First-principles data

compound & case & functional & remark & result \\
\hline
Sc3CoC4 on AlSb(001) & - & r2SCAN with HSE06 band edges & this method failed its lab check & n-SBH 0.83 eV; p-SBH 0.74 eV \\
Ga substituting for Si at the TiN(001)/Si(001) interface & 1.35×10¹⁴ atoms/cm² & HSE06 & an idealized interface; the same calculation in r2SCAN failed its lab check & interface segregation energy E$_{seg}$ with respect to bulk Si -1.45 eV \\
junction between β-AlGaO$_{3}$ and β-Ga$_{0.75}$Al$_{1.25}$O$_{3}$, strained to β-Al$_{0.25}$Ga$_{1.75}$O$_{3}$ (−201) & - & a dielectric-dependent hybrid + SOC & this method failed a lab check: barrier for holes & VBO (first layer relative to the second layer) 0.108 eV \\
RuSi(100) (P2$_{1}$3) covered by TiO$_{2}$(100) (P4$_{2}$/mnm) & - & r2SCAN+rVV10 & - & ideal work of separation (W$_{sep}$) 0.80 J/m2; shortest film–substrate distance 1.73 Å; interfacial dipole 0.95 eV \\